Simulation summary

| compound | space group | system | theory | remark | result |
|---|---|---|---|---|---|
| Zr2CoNiBi2 | P-4m2, #115 | - | WC | - | volume 19.7 Å³/atom |
| W3CrO12 | Cm, #8 | +3% biaxial strain parallel to (001) | GGA-PBEsol | - | energy relative to the unstrained cell 11.42 meV/atom; mean in-plane stress, positive in tension 5.004 GPa |
| TaV5Rh2 | P-4m2 | +1% biaxial strain in the (001) plane | HSE | doubtful: the average over energy may be far from the value at the Fermi level itself, and can even change the other way | density of states within about 0.2 eV of the Fermi level 0.304 states/eV per atom |
| V2MoZrN4 | P-6m2, #187 | - | WC | - | density of states within about 0.2 eV of the Fermi level 0.616 states/eV per atom |
| TiTaMo5 | Fmm2 | - | r²SCAN | - | density of states within about 0.2 eV of the Fermi level 0.773 states/eV per atom |
| In4NP2Sb | Pm | - | PET-MAD-S 1.6 (machine-learned potential) | without LO-TO splitting | highest zone-center phonon 454 cm-1 |
| Mo2Co3Si Laves phase | - | - | GGA-PBEsol | - | bulk modulus 291 GPa |
| Ba2RuCdN | P4/mmm, #123 | - | LDA | - | computed band gap 0.00 eV |
| AgCu | P4/mmm | - | LAK | - | density of states within about 0.2 eV of the Fermi level 0.268 states/eV per atom |
| ordered Ga0.5Al0.5Te0.125Se0.875 | P3m1, #156 | +1.5% biaxial strain parallel to (0001) | r2SCAN+D3(BJ) | - | strain normal to the (0001) plane -0.858 % |
| CoNi5 | P2/m, #10 | +1.5% biaxial strain parallel to (100), zero out-of-plane strain | SOGGA11 | - | density of states within about 0.2 eV of the Fermi level 1.702 states/eV per atom; spin polarisation near the Fermi level -78.30 %; largest spin moment on one atom 1.788 μB; energy relative to the unstrained cell 4.388 meV/atom; mean in-plane stress, positive in tension 5.303 GPa |
| C8H7NO2 | P21, #4 | at 1 GPa | r2SCAN+D3(BJ) | - | lowest optical phonon at the zone centre (negative if imaginary) 54.36 cm⁻¹ |
| barium bismuth niobate | I4/mmm, #139 | - | DD-RSH-CAM | - | computed smallest direct gap 3.977 eV; median energy of the optical transitions 8.517 eV |
| orthorhombic tridymite (silica) | C2221, #20 | uniaxial strain ε = -2% along [100] | non-SCC DFTB (tight binding) | - | energy relative to the unstrained cell 0.787 meV/atom; uniaxial stress, positive in tension -0.916 GPa |
| CsCu2P | I41/amd, #141 | at 1 GPa | GLLB-SC | doubtful | hole mass (harmonic mean over directions) 0.899 m_e |
| Cu4Zn3 | Immm | - | PET-OMAD-S (machine-learned potential) | - | bulk modulus 128 GPa |
| CrOsCo4Al2 | R-3m, #166 | - | LDA+SOC | - | density of states within about 0.2 eV of the Fermi level 0.972 states/eV per atom; largest spin moment on one atom 1.804 μB; largest orbital moment on one atom, in size 0.074 μB |
| Ca2ScMoO6 | C2/m, #12 | - | GGA-PBEsol | - | lattice constant a 9.494 Å; lattice constant b 5.563 Å; lattice constant c 5.543 Å; density 4.397 g/cm³; mean distance to the nearest neighbour 2.039 Å; β of the conventional cell 125.1 ° |
| ordered W0.25Mo0.75Se0.75Te1.25 | P3m1, #156 | +1.5% biaxial strain parallel to (0001) | rev-vdW-DF2 | - | lattice constant a 3.499 Å; lattice constant c 27.18 Å; density 7.761 g/cm³; mean distance to the nearest neighbour 2.654 Å; shortest distance from W to its first shell of neighbours 2.730 Å; longest distance from W to its first shell of neighbours 2.732 Å |
| iron mononitride | F-43m, #216 | cell parameters taken from ZnN | r²SCAN | doubtful | elastic constant C44 65.20 GPa |
| BAl2P2As | P3m1, #156 | - | SevenNet-0 (machine-learned potential) | - | elastic constant C44 32.67 GPa; Poisson's ratio (Hill average) 0.318; Vickers hardness (empirical estimate) 5.425 GPa; longitudinal speed of sound in a polycrystal 6.714 km/s; transverse speed of sound in a polycrystal 3.466 km/s; elastic Debye temperature 435.6 K |
| BaCrV2O8 | P-3m1, #164 | cell parameters taken from BaMoV2O8 | BLYP | - | density of states within about 0.4 eV of the Fermi level 0.287 states/eV per atom; spin polarisation near the Fermi level 99.94 %; largest spin moment on one atom 1.617 μB |
| ZrSnTe4 | Imm2, #44 | - | HSE | - | computed band gap 0.00 eV |
| Cu3AgO4 | Cmmm, #65 | - | PBEsol+DMFT | - | largest lasting moment of a d shell in the paramagnet 0.847 μB; largest instantaneous moment of a d shell 0.954 μB |
| Nb2CSe2 | R-3m | - | r2SCAN+D3(BJ) | - | lattice constant a 3.321 Å; lattice constant c 27.09 Å; density 6.851 g/cm³; mean distance to the nearest neighbour 2.391 Å; shortest distance from Se to its first shell of neighbours 2.616 Å; longest distance from Se to its first shell of neighbours 2.616 Å |
| Ru2FeAl | Fm-3m, #225 | -0.8% biaxial strain parallel to (110) | GGA-PBEsol | not the ground state | orbital moment of the most magnetic element 0.075 μB; energy relative to the unstrained cell 2.624 meV/atom; mean in-plane stress, positive in tension -3.981 GPa |
| Ba4Au2BiP | Pmmm, #47 | - | r²SCAN | - | formation energy -1.04 eV/atom |
| C2H6N10S2 | P-1 | at 3 GPa | rVV10 | - | volume 9.5 Å³/atom |
| CoPtZrSi2 | F222 | - | HSE | - | formation energy -0.84 eV/atom |
| C5H12Cl2N2Pd | P212121, #19 | - | LDA | - | computed smallest direct gap 2.116 eV |
| CdMnSSe | Pmm2, #25 | ferromagnetic configuration | r²SCAN | - | magnetic moment 1.25 μB/atom |
| CoNiAs | F-43m, #216 | - | TPSS | - | density of states within about 0.2 eV of the Fermi level 0.774 states/eV per atom; mean Fermi velocity 3.080 10⁵ m/s |